Calculated properties

- CuCsSeS₃ (#198): r2SCAN+rVV10 density ρ 3.49 g/cm3, formation energy ΔEcp relative to the most competing phases 52 meV/atom, energy of cohesion 3.31 eV per atom